Calculated properties

rev-vdW-DF2 run on HfTi4N in P-1, No. 2, neutral Ti vacancy (V(Ti)) (13-fold site), 36-atom cell finished: mean density of states in a window of roughly ±0.4 eV centred on EF = 1.006 states/eV per atom
DFT-PBEsol run on In3GaAl3N7 in Cm, No. 8 (remark: doubtful) finished: directionally averaged hole effective mass (harmonic mean) = 0.846 m_0
DFT-PBEsol run on Ag3Pt2Cu3 in C2/m, No. 12 finished: E_f = 0.03 eV/atom
DFT-r2SCAN run on C49 ZrSi2, (100) slab, 9.2 Å film finished: surface energy σ = 2.03 J/m²
r2SCAN+SOC run on Pt3Pd4Au in C2/m, No. 12, neutral Au-on-Pd antisite defect (Au(Pd)) (next to 3 Au, 4 Pd and 5 Pt), 32-atom cell finished: mean density of states in a window of roughly ±0.4 eV centred on EF = 1.273 states/eV per atom
MGGAC run on MgVSiO5 in Cc, neutral Mg vacancy, 32-atom cell finished: net spin magnetization integrated over the cell = 1.976 μB, maximum atom-resolved spin moment = 1.007 μB
MACE-MPA-0 (machine-learned potential) run on NpB6 in P4/mmm, No. 123, neutral B vacancy (V(B)) (site 1 of 2), 28-atom cell, B-rich finished: E_form = 1.68 eV
SG4 run on LaIrSn in P-62m, (10-10) surface, 6.4 Å film finished: work function = 2.40 eV
rMS-RPBEl run on InAlBP3 in P3m1, No. 156, (11-20) slab, 5.6 Å film finished: EA = 4.09 eV
DFT-PBEsol run on ZnGa2S2TeSe in P1 finished: polycrystalline longitudinal sound velocity = 4.023 km s⁻¹, polycrystalline transverse sound velocity = 2.308 km s⁻¹, Debye temperature ΘD from the average sound velocity = 265.9 K
DFT-r2SCAN run on NaScIn2Cl6 in R3, No. 146, Cd on the In site (Cd(In)) (site 2 of 2), 1 in 8 finished: a = 7.312 Å, lattice constant c = 17.66 Å, ⟨d⟩ from the doped site to its 6 NNs = 3.052 Å, change in average atomic volume = -0.553 %
DFT-PBEsol run on CdSb2 in P-3m1, No. 164, (0001) slab, 5.5 Å film finished: work function = 4.16 eV
DFT-PBEsol run on ErMn2Ge2 in I4/mmm, No. 139, (100) slab, 5.8 Å film finished: work function = 3.89 eV
DFT-r2SCAN run on NaCoF3 in Pnma, (001) surface, 10.7 Å film (remark: not the ground state) finished: net spin moment = 0.60 μ_B/atom
DFT-HSE06 run on ScMo5 in Cmmm, (010) surface, 9.6 Å film finished: computed band-gap energy = 0.00 eV
DFT-HSE06 run on Ag3AuCd2O8 in P-1, No. 2 finished: mixing enthalpy with respect to I41/a Ag2CdO4 and I41/a Au2CdO4 = -2.698 meV per atom
optPBE-vdW run on In5GaAs3Sb3 in P3m1, No. 156, neutral In vacancy (V(In)) (site 4 of 5), 36-atom cell, from the pure elements (remark: doubtful: it includes the strain energy of another functional's geometry) finished: E_form = 2.61 eV
HISS run on TiVO4 in I4_1md, No. 109, (110) slab, 11.4 Å film finished: net spin moment = 0.17 μ_B/atom
DFT-r2SCAN run on Ba2Ag2Sn in C2/c, No. 15 finished: E_f = -0.49 eV/atom
TASK run on In2HfO5, (001) thin film, about 11 Å thick (on the ordered crystal's own axes), with V for the outermost In finished: net spin moment = 0.25 μ_B/atom
PBEsol+DMFT run on TaVSi in P-62m finished: largest local d moment surviving at long times in the paramagnet = 0.549 μB, largest instantaneous d-electron local moment = 1.912 μB
DFT-PBEsol run on ordered In0.75Ga0.25 in Pm-3m, No. 221 finished: Hill-averaged Poisson ratio = 0.465
DFT (LDA) run on ordered LiIn0.5Ga0.5Te2 in I-4, No. 82, neutral Li-on-In antisite defect (Li(In)), 40-atom cell finished: computed widest gap in the density of states around EF = 1.502 eV, computed HOMO-LUMO gap = 0.000 eV
DFT-r2SCAN run on Ni5Si2 in Cccm, No. 66, neutral Ni vacancy (V(Ni)) (13-fold site), 28-atom cell finished: average outward displacement of the defect's nearest neighbors = -0.024 Å, maximum host-atom displacement = 0.128 Å